We ran GW (G₀W₀@PBE) on orthorhombic GeS in Pnma and found that its computed band gap Eg is 1.4 eV. As measured, it has a band gap of 1.65 eV (orthorhombic, direct). When Rb2HgCrF6 in Fm-3m is calculated with DFT-PBE, the avg. NN distance rNN is 2.259 angstrom.